Computed values

rev-vdW-DF2 run on CH₃CHCHC adsorbate on the aluminum-terminated (001) face of θ-CuAl₂ finished: net Bader charge on the adsorbate = -2.35 e, work function change on adsorption (one adsorbate per 1.46 nm²) = -0.09 eV, highest harmonic wavenumber of the adsorbate = 2996 cm-1
r2SCAN+rVV10 run on (La, W) co-doped monoclinic ZrO₂ (P21/c) with 6.25% La and 3.12% W on the cation sites, σ = 0, single SQS configuration, Zr₂₉La₂WO₆₄ (remark: not checked against measurements) finished: mean optical permittivity = 4.95
HSE06 on r2SCAN geometries run on reduced-density amorphous InGaZnO₄ (ρ = 5.53 g cm⁻³), O atom (bonded to 2 In and 1 Ga; 3.36 Å from the defect) at an O vacancy holding two H (charge 0; as two H on metals; the missing O was bonded to 1 In and 2 Ga; nearest metals Ga at 1.6 Å, In at 2.2 Å, Ga at 2.5 Å, Zn at 2.9 Å and Ga at 3.6 Å) (remark: such values missed their lab check; a learned potential made the glass) finished: quadrupole coupling C_Q of ¹⁷O = 4.95 MHz
PBE0-D3(BJ)//ωB97X-D3(BJ) run on ReH₃ + H⁻ channel of DEA to gaseous ReH₄ (remark: not checked against measurements; a ground state's spin is unsure) finished: thermochemical threshold energy at 0 K = 2.10 eV
rev-vdW-DF2 run on CH3C(CH2)CH3 adsorbed on Al/Ni-terminated NiAl(110) finished: longest C-C bond length within the adsorbate = 1.50 Å
r2SCAN with HSE06 band edges run on Dy2O3 (space group Ia-3), In on Dy's site, on the 8a site with 6 O neighbours at a mean 2.28 Å (remark: the host's gap may be too narrow; 4f levels left out) finished: transition level above valence band (0/-2) = 4.78 eV, transition level below conduction band (0/-2) = 0.67 eV
transition-state theory on rev-vdW-DF2//r2SCAN+rVV10 run on clean Si(001)-2×1, with one P atom in the nearest like top site that isn't bonded to the site, reaction Si2H6(g) → Si2H5* + H* (dissociative adsorption) at the two atoms of one dimer (bare Si and bare Si), 2.36 nm² cell (remark: r2SCAN+rVV10 missed its lab check on barriers) finished: log10 of the rate of crossing the barrier in s⁻¹ (from the gas at 1 Torr, per free site, 400 °C) = 3.1, log10 of the rate of crossing the barrier in s⁻¹ (from the gas at 1 Torr, per free site, 600 °C) = 2.7, log10 of the rate of crossing the barrier in s⁻¹ (from the gas at 1 Torr, per free site, 800 °C) = 2.5, log10 of the rate of crossing the barrier in s⁻¹ (from the gas at 1 Torr, per free site, 1000 °C) = 2.3, log10 of the rate constant of crossing the barrier in s⁻¹ (from the adsorbed state, 400 °C) = 9.4, log10 of the rate constant of crossing the barrier in s⁻¹ (from the adsorbed state, 600 °C) = 9.9
r2SCAN+SOC run on CaPtAl (space group Pnma), geometry optimized at the r²SCAN level, axis convention b < a < c finished: ballistic conductance per area (across the (001) plane) = 0.218 ×10¹⁵ S/m², ballistic conductance per area (across the (100) plane) = 0.326 ×10¹⁵ S/m², ballistic conductance per area (across the (010) plane) = 0.569 ×10¹⁵ S/m², ballistic conductance per area (across the (110) plane) = 0.521 ×10¹⁵ S/m², ballistic conductance per area (across the (101) plane) = 0.292 ×10¹⁵ S/m², ballistic conductance per area (across the (011) plane) = 0.509 ×10¹⁵ S/m²
r2SCAN+rVV10 run on layered hexagonal (held flat) AlN with La on 16.7% of the cation sites, clamped to the wurtzite phase's (0001) plane at 0% biaxial strain, one quasi-random Al40La8N48 cell finished: mean Bader charge of Al = 2.48 e, mean Bader charge of La = 1.81 e, mean Bader charge of N = -2.37 e
HSE06 run on α-germanium monoselenide, Ru_Ge center (remark: a charge may not be stable; a further charge may be stable) finished: lowest stable charge = -2 e
ωB97M-V/SMD//B3LYP-D4 run on first transition state in the aqueous cleavage of the Si-O bond of Si(OH)3-OGa(OH)2(H2O) (a cluster model of a silicate of Ga) by HF2⁻, 3 further explicit waters, etchant at 1 mol/L, associative path; at this point: Si-F forms finished: Si-O Wiberg bond order (bond to the leaving group) = 0.77, intrinsic atomic orbital charge on the central Si = 1.89 e, intrinsic atomic orbital charge on the leaving O = -1.02 e, Si-F Wiberg bond order (forming bond) = 0.24
LAK on r2SCAN geometries run on amorphous In-Ga-O with In:Ga = 1:5, O vacancy holding two H (charge +1; as H2; the missing O was bonded to 1 In and 2 Ga; nearest metals Ga at 1.9 Å, Ga at 2.2 Å, In at 2.4 Å, Ga at 3.3 Å and Ga at 3.6 Å) (remark: not checked against measurements; a learned potential made the glass; this form is never the stable one in HSE06) finished: standard deviation of the whole ESR pattern from In, Ga and H hyperfine splittings = 59.6 mT, standard deviation of the whole ESR pattern from In, Ga and H hyperfine splittings (without the nucleus that adds most) = 25.0 mT, participation ratio of the spin (as a share of a cell of about 180 atoms) = 0.045
LDA on rescaled PBEsol geometries run on Ti (titanium) (space group P6₃/mmc), open step edge parallel to [11̄00] between (0001) terraces, unreconstructed monatomic steps, vicinal (112̄4) surface, terrace width 2.9 Å, averaged over the two alternating steps (remark: the same calculation in r2SCAN+rVV10 missed its lab check) finished: step formation energy per period = 705 meV, step formation energy per length = 142.1 meV/Å
r2SCAN+rVV10 run on polar orthorhombic (Pca21) Hf0.5Zr0.5O2 with Ga on 18.8% of the cation sites and compensating vacancies on 4.69% of the O sites, stress-free, one quasi-random Hf13Zr13Ga6O61 cell finished: effective coordination number of O = 3.2, mean bond length of O = 2.087 Å
harmonic transition-state theory on optB88-vdW//rev-vdW-DF2 run on loss of the N(CH₃)₂ ligand from adsorbed Al(N(CH₃)₂)(Cp) to form surface-bound Al(Cp) and N(CH₃)₂ species on Al/Sc-terminated Al₃Sc(111) (remark: the same calculation in rev-vdW-DF2 missed its lab check on barriers) finished: log10 of the forward rate constant in s⁻¹ (200 °C) = 6.3, log10 of the forward rate constant in s⁻¹ (300 °C) = 7.6, log10 of the forward rate constant in s⁻¹ (400 °C) = 8.6, log10 of the backward rate constant in s⁻¹ (300 °C, per site at unit coverages) = 9.6
r2SCAN ΔSCF on r2SCAN+rVV10 geometries run on (3NH₂ + NH₃)/AlN(0001) with one adsorbate on each top-layer Al, surface N atom (bonded to 3 H and Al; donating 2 H bonds to F, donating 2 H bonds to N; level with the adsorbate-free surface's top heavy atom) beside reacted hexafluorobutadiene (split into C4HF5 (with H from the slab, on N) and F (with no bond to the surface)), adsorbed at a surface density of 1.00 × 10¹⁴ per cm² (remark: its lab check passed, but had no case like this; the slab has an unscreened polarization field; other products may be lower) finished: final-state (screening) part of the N 1s shift (relative to the substrate's own line) = 1.18 eV
LDA run on anatase TiO₂ with 1 Be_Ti + 1 Be_i per 16 f.u., relaxed to zero stress, lowest-energy configuration sampled, SG P1, axes as in ideal anatase, a ≤ b (remark: the same calculation in PBEsol on the r2SCAN+rVV10 structure missed its lab check) finished: optical permittivity along a = 6.16, optical permittivity along b = 6.54, optical permittivity along c = 5.93
HSE06-D3(BJ)//r2SCAN+rVV10 with a CCSD(T) cluster correction run on (100)-(2×1) Si₀.₅Ge₀.₅ with one H on each dimer atom, etch step H(g) → H (on its neighbour Si), with the surface's Si-Si parted (the first reaction of H• near the Ge-Si dimer bond of (*Ge)2(*SiH)GeH), cell area 1.22 nm² (remark: not checked against measurements; one random arrangement of the alloy) finished: reaction energy (from the separated reactants to the product) = -0.95 eV
HSE06 on r2SCAN+rVV10 geometries run on planar-constrained hexagonal h-ZnO with 58.3% of the cations replaced by Mg, σ = 0, single SQS configuration, Mg₂₈Zn₂₀O₄₈ (remark: not checked against measurements) finished: highest filled level relative to the wurtzite phase's (aligned at the anions) = 0.50 eV, lowest empty level relative to the wurtzite phase's (aligned at the anions) = 0.20 eV
ωB97M-V//ωB97X-D3(BJ) run on exchange reaction Co(CH₂CHCH₂)(CO)₃(g) + SiH₂Cl₂(g) → CoH(CO)₃(g) + SiHCl₂CH₂CHCH₂(g) (remark: not checked against measurements; part of the path wasn't followed, so the barrier may be higher) finished: activation enthalpy at 298 K (from separated reactants, singlet path) = 95.8 kJ/mol
B2GP-PLYP-D3(BJ)//ωB97X-D3(BJ) run on gas-phase ion-pair formation e⁻ + MgCl(OEt) → MgCl⁻ + OEt⁺ (rearranged) + e⁻ (remark: not checked against measurements) finished: thermochemical threshold energy at 0 K = 8.83 eV
PBEsol at r2SCAN's lattice run on β-silicon nitride (space group P6₃/m), Mg_Si-P_Si complex, charge -1, C1 symmetry, local vibrational mode: the 3rd highest of 4 found about its light atoms, in a phonon gap (remark: its lab check passed, but had no case like this; further local modes may be missing) finished: harmonic wavenumber = 815 cm-1
rev-vdW-DF2 run on SiCl₂ on Si-terminated tetragonal MoSi₂(112) with 7.3 preadsorbed N atoms per nm², A = 1.24 nm² (remark: the surface itself rearranges; the layer has a lower arrangement that the search missed; may include a further rebuilding of the surface) finished: net Bader charge on the adsorbate = -0.08 e, work function change on adsorption = 0.34 eV, highest harmonic wavenumber of the adsorbate = 516 cm-1
r2SCAN+rVV10 run on freestanding (101̄0)-oriented film of wurtzite ZnO (P63mc, 6 cation layers thick), 2×1 cell, with 2 × (O replaced by 2 F) on each face per 34 Å² cell (remark: not checked against measurements; the k-mesh can miss a band edge) finished: ionisation energy (mean of both faces) = 7.91 eV, electron affinity (mean of both faces) = 6.41 eV, calculated band gap (counting any surface states) = 1.5 eV